Calculated properties

With r2SCAN+rVV10, we obtain for a free-standing (001) film of 6 cation layers cut from antipolar orthorhombic (Pbca) ZrO2 (indexed on a 10.1 × 5.3 × 5.1 Å cell, with 2 HF taken up on each face per 53 Å² cell) (remark: not checked against measurements) a surface stress along the 5.26 Å cell edge (tensile positive) of 0.33 N/m, a diagonal component of the surface stress tensor perpendicular to the 5.26 Å lattice vector (tension taken as positive) of 0.58 N/m and a magnitude of the surface stress f_xy (x along the 5.26 Å cell edge) of 0.00 N/m.